r2SCAN on HSE06 geometries gives Ge on Ga's site next to a vacancy of N in wurtzite GaN in P63mc (charge +1, spin 1/2, about C3v symmetry, nucleus: N with 4 Ga at 1.94 to 1.95 Å, 4.93 Å from the atom with the most spin, mean of 3 alike) a quadrupole coupling eQVzz/h of ¹⁴N of 0.42 MHz and a net spin on the atom (in its Voronoi cell) of 0.042 electrons.

r2SCAN on HSE06 geometries gives Mg on Al's site next to Zn on Al's site in wurtzite AlN in P63mc (charge -1, spin 1/2, about Cs symmetry, nucleus: N with 2 Al at 1.86 Å, 1 Mg at 2.05 Å and 1 Zn at 2.11 Å, with the most spin) a quadrupole coupling eQVzz/h of ¹⁴N of 5.24 MHz and a net spin on the atom (in its Voronoi cell) of 0.573 electrons.

r2SCAN on HSE06 geometries gives Co on Si's site in Si2N2O in Cmc21 (charge +1, spin 3, about C1 symmetry, nucleus: N with 2 Si at 1.75 to 1.76 Å and 1 Co at 1.90 Å, 1.9 Å from the atom with the most spin) a quadrupole coupling eQVzz/h of ¹⁴N of 2.02 MHz and a net spin on the atom (in its Voronoi cell) of 0.691 electrons.

r2SCAN on HSE06 geometries gives Si on B's site next to a vacancy of B in BN in F-43m (charge -1, spin 1/2, about Cs symmetry, nucleus: N with 3 B at 1.52 Å, with the most spin) a quadrupole coupling eQVzz/h of ¹⁴N of 2.48 MHz and a net spin on the atom (in its Voronoi cell) of 0.669 electrons.